[MACE-MPA-0 (machine-learned potential)] orthorhombic Cd₃SSeTe(100) surface in Imm2, 4.4 Å thick: surface energy = 0.2 J/m²
[PET-OMAD-S (machine-learned potential)] cubic lanthanum(III) hydride(110) surface in Fm3̄m, 5.9 Å thick: surface energy = 0.0 J/m²
[r2SCAN] Mo in Im-3m, (110) surface, 8.9 Å film (remark: doubtful: it includes the strain energy of another functional's geometry): surface energy = 3.1 J/m²; vs observed: Mo (Im-3m): mean surface energy 1.96 J/m² (solid-vapor, at the melting point)
[r2SCAN+rVV10] AuCu3-type YIn3 in Pm-3m, (111) surface, 10.5 Å film (remark: doubtful: it includes the strain energy of another functional's geometry): surface energy = 0.9 J/m²
[PBE] rhombohedral iron palladium(112̄0) surface in R3̄m, 9.5 Å thick: surface energy = 1.7 J/m²
[PBE] tetragonal Cs₅ClBr₄(100) surface in I4/m, 22.6 Å thick (remark: doubtful: it includes the strain energy of another functional's geometry): surface energy = 0.1 J/m²
[PBEsol] Cu2Zn in Cmcm, (001) surface, 3.7 Å film: surface energy = 1.6 J/m²
[WC] rhombohedral tetraaluminium tricarbide(112̄0) surface, 6.7 Å thick (remark: doubtful: it includes the strain energy of another functional's geometry): surface energy = 2.1 J/m²